DFT results

Ge3N2O3 (space group Cmcm) was studied in PBEsol (remark: doubtful), where its harmonic average of the effective mass of holes over crystal directions equals 0.825 m_0.
Within PET-OMat-S+D3(BJ) (machine-learned potential), rutile germanium oxide (space group P4_2/mnm) (+6.75% shear strain between [001] and [110]) (remark: without LO-TO splitting) is found to have a maximum zone-center phonon frequency (no LO-TO splitting) of 806 1/cm. In experiments on unstrained GeO2 (rutile, P42/mnm), the highest zone-centre phonon is 870 cm⁻¹ (B2g Raman).
AlBiCl6 (space group P312) was studied in mTASK (remark: doubtful), where its conduction-band effective mass equals 2.46 m_0.
Within AM05, C2CrNb (space group P4/mmm) (remark: doubtful: it includes the strain energy of another functional's geometry) is found to have a mixing energy relative to NbC and CrC in the Fm-3m structure of 132.6 meV/atom.
Mg5S2SeTe2 (space group Cm) was studied in PET-OMat-S (machine-learned potential), where its Hill-averaged shear modulus G_H equals 16.72 GPa, its modulus of elasticity (Hill average) equals 44.40 GPa, its highest Γ-point phonon frequency of the simulation cell equals 337.2 1/cm, its Hill-averaged Poisson ratio equals 0.327, its polycrystalline longitudinal elastic wave velocity v_l equals 4.590 km s⁻¹ and its aggregate shear-wave velocity V_S equals 2.326 km s⁻¹.
Al7AuCa2 (space group P4mm) was studied in PBEsol, where its B_0 equals 70 GPa.
Within HSE06, hexagonal Gd2O3 (space group P-3m1) (-3.6% biaxial strain in the (10-10) plane, other dimensions held) (remark: doubtful: the k-points may have missed a band edge, or a crossing of bands) is found to have a calculated energy gap of 5.56 eV. As measured, unstrained Gd2O3 (Ia-3) has a band gap of 5.2 eV.
CoGaHfOs (space group F-43m) was studied in r2SCAN, where its average DOS within approximately ±0.2 eV of the Fermi level equals 0.216 states/eV per atom and its ⟨v_F⟩ equals 2.166 10⁵ m/s.
Mg6TiO8 (space group Fm-3m) (-1.5% uniaxial strain along [001]) was studied in HSE06, where its calculated energy gap equals 5.54 eV.
Al2B3N5 (space group R3m) (at 10 GPa) was studied in PET-OMat-S (machine-learned potential), where its volume per atom equals 7.5 A^3/atom.
Within r2SCAN, HgZn5S3Se3 (space group P3m1) is found to have a frequency of the lowest Γ-point optical mode (negative values denote imaginary frequencies) of 23.85 1/cm, a 300 K lattice thermal conductivity (LTC) transverse to the c axis of 4.234 W/mK and an orientation-averaged phonon thermal conductivity at 300 K for isotopically pure material of 3.332 W/mK.
Within r2SCAN+rVV10, Ga4Mn (space group Im-3m) is found to have a volume per atom of 17.1 A^3/atom.
Within HSE06, Nb6CN5 (space group Amm2) is found to have a calculated energy gap of 0.00 eV.
Within HSE06, Al2YZn2 (space group I4/mmm) is found to have a frequency of the lowest Γ-point optical mode (negative values denote imaginary frequencies) of 102.1 1/cm.
Within MS-B86bl, GaLiPtTi (space group F-43m) (remark: doubtful) is found to have a harmonic average of the effective mass of holes over crystal directions of 0.990 m_0.
Within HSE06, Cu2Y3Zn (space group P4/mmm) is found to have a calculated energy gap of 0.00 eV.